{"formula": "gaseous BiOF", "case": "name: fluorooxobismuth", "xc": "r2SCAN-D4//ωB97X-D3(BJ)", "remark": "not checked against measurements", "vertical ionization energy [eV]": 10.28, "adiabatic ionization energy [eV]": 9.84, "vertical electron affinity [eV]": 1.59, "adiabatic electron affinity [eV]": 1.84, "anion vertical detachment energy [eV]": 1.88}
{"formula": "MgF⁻ + F dissociation channel of electron attachment to an isolated MgF₂ molecule", "xc": "r2SCAN-D4//ωB97X-D3(BJ)", "remark": "not checked against measurements", "thermochemical threshold energy at 0 K [eV]": 4.64}
{"formula": "Ni adatom on a freestanding 1T-phase HfS₂ monolayer", "xc": "hybrid DFT (HSE06)", "remark": "not checked against measurements", "binding energy of the free neutral atom to the sheet (positive if bound) [eV]": 2.91}
{"formula": "AlN(101̄0) passivated with one NH₂ group on every outermost Al and one H atom on every outermost N", "case": "band of the C-H stretch of CH2 bonded to C and N (the 2nd highest in wavenumber of 3 such; one mode per cell) at the reacting site after the step N-H* + Hf(NEtMe)4 → N-Hf(NEtMe)3* + HNEtMe, 0.9 nm² supercell", "xc": "DFT-PBEsol", "remark": "not checked against measurements; the product may have lower forms", "infrared intensity (per cell, field normal to the surface) [km/mol]": 11}
{"formula": "rhombohedral BTO", "sg": "R3m", "case": "argon in an interstitial position", "xc": "hybrid DFT (HSE06)", "remark": "the carriers may be the host's own; a lower state may be missing; the guest may have taken a host atom's site; a charge may not be stable; the host's gap is unsure; this method missed its lab check", "transition level above valence band (+4/+3) [eV]": 0.68, "transition level below conduction band (+4/+3) [eV]": 3.61, "transition level above valence band (+3/+2) [eV]": 0.85, "transition level below conduction band (+3/+2) [eV]": 3.44}
{"formula": "α-germanium", "case": "hydrogen in an interstitial position adjacent to a germanium vacancy, at the measured lattice, charge -1, atom: Ge with 3 Ge at 2.48 to 2.51 Å, 2.0 Å from the defect", "xc": "PBEsol ΔSCF on r2SCAN geometries", "remark": "such values missed their lab check; the ground state's spin is unsure; one k-point can split like atoms by about 0.3 eV", "core-level Ge 2p binding-energy shift (relative to the perfect crystal) [eV]": -0.83}
{"formula": "W (110), bare", "case": "reaction [C2H3O2]* + HfCp(OMe)3 → OMe* + [C2H3O2]Hf(C5H5)(OMe)2* (HfCp(OMe)3 = (cyclopentadienyl)trimethoxohafnium) at a full inhibitor layer of acetic acid (bound by AcOH → C2H3O2* + ½ H2; 7.4 per nm²), at a gas pressure of 10 Pa, in a 1.48 nm² simulation cell", "xc": "transition-state theory on r2SCAN+rVV10", "remark": "not checked against measurements; from a constrained structure, not a true saddle; with estimated vibrations", "log10 of the prefactor of the reaction from the adsorbed state in s⁻¹ (250 °C)": 7.1, "log10 of the rate constant of the reaction from the adsorbed state in s⁻¹ (250 °C)": -40.1}
{"formula": "gas-phase ion-pair formation e⁻ + SnCl4(NHMe2) → SnCl4⁻ + HNMe2⁺ + e⁻", "xc": "B2GP-PLYP-D3(BJ)//ωB97X-D3(BJ)", "remark": "not checked against measurements", "thermochemical threshold energy at 0 K [eV]": 6.61}